Simulation summary

AlGa4BeIr6(1 0 0) slab in P21, no. 4 / r2SCAN / vacuum work function 4.8 eV
β-WB(0 1 0) slab / PBEsol / vacuum work function 4.7 eV
Ti6Ru6OsAl in C2/m, (311) surface / r2SCAN / vacuum work function 4.6 eV
FeTbSi2(1 0 0) slab in P21/m, no. 11 / r2SCAN / vacuum work function 3.1 eV
V9N4(01-12) slab in R-3m, no. 166 / r2SCAN / vacuum work function 3.9 eV
Th2KTe2Se(01-12) slab in P-3m1, no. 164 / r2SCAN / vacuum work function 2.7 eV
Cu2Ni9NbLi2Sb4(0 0 1) slab in I4/mmm, no. 139, nonmagnetic calculation / r2SCAN / vacuum work function 3.6 eV
Mo2P(1 0 0) slab in Pnma, no. 62 / r2SCAN / vacuum work function 4.1 eV
Cu2Pd2Er5(0 0 1) slab in I4/mmm, no. 139 / r2SCAN / vacuum work function 3.4 eV
Ga2PtZr(0 1 0) slab in Cmcm, no. 63 / r2SCAN / vacuum work function 4.6 eV
Ag3Sc(1 1 2) slab in I4/mmm, no. 139 / r2SCAN / vacuum work function 4.1 eV
IrCoSi2(1 0 1) slab in P21/m, no. 11, nonmagnetic calculation / r2SCAN / vacuum work function 5.1 eV